The (001) surface of Ti5VGa6 in Immm (5.8 Å film) was studied in DFT (r2SCAN), where its surface energy equals 1.57 J/m².
Within r2SCAN+rVV10, hexagonal Mn3Ga (remark: not the ground state) is found to have a density of states within about 0.4 eV of the Fermi level of 0.746 states/eV per atom, a spin polarisation near the Fermi level of -50.51 % and a largest spin moment on one atom of 3.617 μB. Experimentally, Mn3Ga (P63/mmc) has an ordered moment of 2.4 μB (D0_19, for Mn).